* Hf2Si (I4/mcm): DFT-r2SCAN magnetization M 0.00 μB/atom
* La2O2Se (I4/mmm): DFT-r2SCAN magnetization M 0.00 μB/atom
* Ru4Sc5Sr (P4/nmm): DFT-r2SCAN magnetization M 0.00 μB/atom
* Be2Zn2K2Si3O11 (Imma): DFT-r2SCAN magnetization M 0.00 μB/atom
* cubic CdRbF3: DFT-r2SCAN magnetization M 0.00 μB/atom
* Pd3Ca (Pm-3m): BEEF-vdW magnetization M 0.00 μB/atom
* ZrScS3 (P3m1): DFT-r2SCAN magnetization M 0.00 μB/atom
* Pd2SBr2 (I41/amd): DFT-PBEsol magnetization M 0.00 μB/atom
* CuLaO3 (R-3c): DFT-r2SCAN magnetization M 0.00 μB/atom
* HgMgO2 (R-3m): DFT-r2SCAN magnetization M 0.00 μB/atom
* UNpO6 (Fmmm): DFT-r2SCAN (remark: the magnetic order is undecided) magnetization M 0.12 μB/atom
* Th2S3 (Pnma): DFT-PBE magnetization M 0.00 μB/atom
* K4GeSe4 (P-43n): r2SCAN+rVV10 magnetization M 0.00 μB/atom
* NbFeO4 (C2/m): r2SCAN+U magnetization M 0.00 μB/atom
* LaScCu4 (P6/mmm): DFT-r2SCAN magnetization M 0.00 μB/atom
* Ba5Pt3Sb (P3m1): r2SCAN+rVV10 magnetization M 0.00 μB/atom
* CuLaBC (P4/nmm): DFT-r2SCAN magnetization M 0.00 μB/atom
* MoHfGe (Pnma): DFT-r2SCAN magnetization M 0.00 μB/atom
* Tl2ICl (P4/mmm): r2SCAN+rVV10 magnetization M 0.00 μB/atom
* Al2V2Re2O15 (R-3): DFT-r2SCAN magnetization M 0.00 μB/atom
* Al11AcGeO17N2 (Cmc2_1): DFT-PBEsol magnetization M 0.00 μB/atom
* TiCl2 (R-3m): HSE06+D3 magnetization M 0.00 μB/atom
* Re3Cu2Se6 (C2/c): DFT-r2SCAN magnetization M 0.00 μB/atom
* Ca3SiO (Pm-3m): DFT-r2SCAN magnetization M 0.00 μB/atom